| Formula | Space group | Theory | Formation energy [eV per atom] |
|---|---|---|---|
| sodium yttrium bromide (Na3YBr6) | P2_1/c, no. 14 | r2SCAN+rVV10 | -1.93 |